Simulation summary

At the LAK on r2SCAN geometries level, a Ga atom (bonded to 5 O; 3.96 Å from the defect) at an O vacancy (charge 0; the missing O was bonded to 1 In, 1 Ga and 1 Zn; nearest metals Ga at 1.5 Å, In at 1.9 Å, Zn at 3.0 Å, Zn at 3.4 Å and Zn at 3.7 Å) in InGaZnO4 in a low-density amorphous state at 5.24 g/cm³ (remark: such values missed their lab check; a learned potential made the glass) shows a NQCC C_Q for Ga-71 of -21.1 MHz.
At the r2SCAN level, a Ga atom (bonded to 5 O; 2.88 Å from the defect) at interstitial H (charge +1; as a hydroxyl; nearest metals Ga at 2.2 Å, Ga at 2.3 Å, Ga at 2.6 Å, Ga at 2.9 Å and Ga at 2.9 Å) in Ga2O3 in the amorphous phase (remark: such values missed their lab check; a learned potential made the glass; includes a lasting rearrangement of the glass) shows a NQCC C_Q for Ga-71 of -17.8 MHz and a η (EFG) of 0.48.